Simulation summary

With DFT-r2SCAN, we obtain for Al2CuRh (space group Cmme, orthorhombic) a R at λ = 450 nm of 50 %, a R at λ = 550 nm of 54 %, a R at λ = 633 nm of 55 % and a R at λ = 650 nm of 55 %.
Calculations on ScHf2As3 (space group C2/m) with DFT-r2SCAN yield an average Bader charge of Sc of 1.60 e, an average Bader charge of Hf of 1.67 e and an average Bader charge of As of -1.65 e.
Calculations on Ag2LaMg3 (space group C2/m, monoclinic) with DFT-r2SCAN yield a spectral width of the hyperbolic regime of 0.00 eV and an absorptive part ε2 of the interband dielectric function averaged from 800 to 2500 nm of 46.
Calculations on KCuSbBr6 (space group C2) with r2SCAN+U+rVV10 yield a ΔE_hull of 61 meV/atom, a calculated density of 3.97 g/cm^3 and a ΔHf (incl. SOC) of -0.838 eV per atom.
Calculations on spinel Cr2CuSe4 with DFT-r2SCAN yield a mean Bader atomic volume of copper of 14.8 Å³, a mean Bader atomic volume of chromium of 10.6 Å³ and a mean Bader atomic volume of selenium of 25.9 Å³.
With r2SCAN+rVV10, we obtain for KCmS2 (space group R-3m, rhombohedral) an ab-plane hole mass of 0.62 mₑ and a hole effective mass along [001] of 3.9 mₑ.
With r2SCAN+rVV10, we obtain for BaCoPZn (space group P4/nmm, tetragonal) an electric field gradient Vzz at P of -0.07 ×10²¹ V/m² and a ηQ(P) of 0.00.
With r2SCAN+rVV10, we obtain for Br3FGe2 (space group C2/m, monoclinic) a mean atomic volume of 28.9 Å³ per atom.
With r2SCAN+rVV10, we obtain for CsSSe (space group P-1, triclinic) a me* of 1.20 mₑ.
With r2SCAN+rVV10, we obtain for RaMgS2 (space group Pmmn) an energy separation between the two highest valence bands of 0.00 eV.
With DFT-r2SCAN, we obtain for Au5Ba6Pt (space group Cmmm, orthorhombic) an average Bader charge of Ba of 1.23 e, an average Bader charge of Pt of -1.52 e and an average Bader charge of Au of -1.18 e.
Calculations on In2O18Se6Sr3 (space group R-3c, rhombohedral) with DFT-r2SCAN yield a ΔHf of -1.67 eV per atom.
With r2SCAN+rVV10, we obtain for Cl6Fr2TlY (space group Fm-3m, cubic) a mean atomic volume of 35.7 Å³ per atom.
Calculations on Ac2PaRb2S6 (space group C2/m, monoclinic) with r2SCAN+rVV10 yield a magnetization M of 0.09 μB/atom.
With r2SCAN+U, we obtain for CrO8VY2 (space group F222, orthorhombic) an average chromium spin moment with its induced spin polarisation included of 1 μB.
With DFT-r2SCAN, we obtain for BIr2MgNi (space group P4/mmm, tetragonal) a R at λ = 450 nm of 51 %, a R at λ = 550 nm of 49 %, a R at λ = 633 nm of 51 % and a R at λ = 650 nm of 53 %.